First-principles data

Q: What does PET-MAD-S 1.6+D3(BJ) (machine-learned potential) give for P₄SeS₅ (space group #8) (remark: without LO-TO splitting)?
A: The top optical phonon is 459 cm-1.

Q: What does SevenNet-l3i5 (machine-learned potential) give for Sn₂Zn₃O₅ (space group #44) (remark: without LO-TO splitting)?
A: The top optical phonon is 510 cm-1.

Task: estimate the EAM (force field) result for Pd₂PtNi₅ (space group #65) (remark: without LO-TO splitting).
Answer: top optical phonon 270 cm-1

Q: What does CHGNet 0.3.0 (machine-learned potential) give for La₂FeAlO₆ (space group #123) (remark: without LO-TO splitting)?
A: The top optical phonon is 640 cm-1.

Task: estimate the PBEsol+D3(BJ) result for LiBeAs (space group #129) (remark: without LO-TO splitting).
Answer: top optical phonon 586 cm-1

Task: estimate the PET-OMAD-S (machine-learned potential) result for AuCuSn2 (space group P-3m1) (remark: without LO-TO splitting).
Answer: top optical phonon 209 cm-1

Task: estimate the PET-OMAD-S (machine-learned potential) result for a nanosheet of BiSbTe₃ (ε_biax = +3% in plane) (remark: without LO-TO splitting).
Answer: top optical phonon 158 cm-1

Q: What does r²SCAN give for Zn₂Cd₂SeTe₃ (space group #5) (remark: without LO-TO splitting)?
A: The top optical phonon is 196 cm-1.

Task: estimate the PET-OMAD-S (machine-learned potential) result for gamma-TiH (space group P42/mmc) (-1.5% biaxial strain in the (001) plane) (remark: without LO-TO splitting).
Answer: top optical phonon 1438 cm-1

Task: estimate the r²SCAN result for strontium disilicide (space group #213) (remark: without LO-TO splitting).
Answer: top optical phonon 411 cm-1

Q: What does PET-OMat-S+D3(BJ) (machine-learned potential) give for SnPtS₄ (space group #156) (remark: without LO-TO splitting)?
A: The top optical phonon is 366 cm-1.

Q: What does PBE give for a sheet of WMoSe4 (remark: without LO-TO splitting)?
A: The top optical phonon is 333 cm-1.

Q: What does PET-OMAD-S+D3(BJ) (machine-learned potential) give for GaBNAs (space group #187) (uniaxial strain ε = +1% along [112̄0]) (remark: without LO-TO splitting)?
A: The top optical phonon is 905 cm-1.

Task: estimate the MACE-MPA-0 (machine-learned potential) result for LiBiO3 (space group R-3c) (remark: without LO-TO splitting).
Answer: top optical phonon 635 cm-1

Q: What does PET-MAD-S 1.6 (machine-learned potential) give for ZrWN (space group #8) (remark: without LO-TO splitting)?
A: The top optical phonon is 622 cm-1.

Q: What does PBE+D4 give for HgCuBr2 (space group P-4m2) (remark: without LO-TO splitting)?
A: The top optical phonon is 154 cm-1.

Q: What does GFN1-xTB (tight binding) give for Ge₅Si₃ (space group #156) (at p = 2 GPa) (remark: without LO-TO splitting)?
A: The top optical phonon is 449 cm-1.

Task: estimate the MACE-MPA-0 (machine-learned potential) result for LiCrAsBr (space group #156) (fixed LiCrAsI cell) (remark: without LO-TO splitting).
Answer: top optical phonon 255 cm-1

Q: What does PET-OMAD-S (machine-learned potential) give for TaRuAgAl (space group #216) (remark: without LO-TO splitting)?
A: The top optical phonon is 260 cm-1.

Q: What does LDA give for AgCuN (space group #187) (remark: without LO-TO splitting)?
A: The top optical phonon is 578 cm-1.

Q: What does PET-OMat-S (machine-learned potential) give for K₃Na₃Bi₂ (space group #187) (remark: without LO-TO splitting)?
A: The top optical phonon is 145 cm-1.

Task: estimate the SevenNet-l3i5 (machine-learned potential) result for Al₃Nb₃N₈ (space group #6) (remark: without LO-TO splitting).
Answer: top optical phonon 878 cm-1

Task: estimate the PET-OMat-S (machine-learned potential) result for HfWO₅ (space group #26) (remark: without LO-TO splitting).
Answer: top optical phonon 968 cm-1

Task: estimate the r²SCAN result for WSiAs (space group #129) (remark: without LO-TO splitting).
Answer: top optical phonon 444 cm-1